We ran HSE on a complex of a beryllium interstitial defect and a manganese-on-gallium substitution in gallium nitride (GaN) (charge +2, spin 2, about Cs symmetry, nucleus: Ga with 4 N at 1.94 to 1.95 Å, 3.18 Å from the atom with the most spin, mean of 2 alike) (remark: the isotropic part lacks core polarization) and found that its ⁶⁹Ga isotropic hyperfine coupling is 14.0 MHz and its dipolar hyperfine coupling T(⁶⁹Ga) (A∥ = A_iso + 2T) is 1.03 MHz. We ran r2SCAN on HSE06 geometries on a complex of a germanium-on-gallium substitution and a calcium-on-gallium substitution in β-gallium oxide (charge +1, spin 1/2, on the Ga site with 4 O at a mean 1.84 Å and the Ga site with 6 O at a mean 2.00 Å, about C1 symmetry, nucleus: Ga with 4 O at 1.81 to 1.91 Å, 1.91 Å from the atom with the most spin) (remark: the isotropic part lacks core polarization; in a test radical the isotropic part was over 25% off the all-electron value) and found that its ⁶⁹Ga isotropic hyperfine coupling is -75.1 MHz and its dipolar hyperfine coupling T(⁶⁹Ga) (A∥ = A_iso + 2T) is 1.40 MHz.